r²SCAN+rVV10 gives a freestanding (001)-oriented monoclinic Hf$_{0.5}$Zr$_{0.5}$O$_{2}$ (P21/c) thin film with a thickness of 6 cation layers (alternating Hf/Zr planes, 2 extra O in peroxide form per face per 27 Å² cell) (remark: not checked against measurements) a mean bond length in cation layer 1 (counted from the face with the higher vacuum level) of 2.110 Å, a mean bond length in cation layer 2 (counted from the face with the higher vacuum level) of 2.128 Å, a mean bond length in cation layer 3 (counted from the face with the higher vacuum level) of 2.131 Å, a mean bond length in cation layer 4 (counted from the face with the higher vacuum level) of 2.131 Å, a mean bond length in cation layer 5 (counted from the face with the higher vacuum level) of 2.128 Å and a mean bond length in cation layer 6 (counted from the face with the higher vacuum level) of 2.111 Å.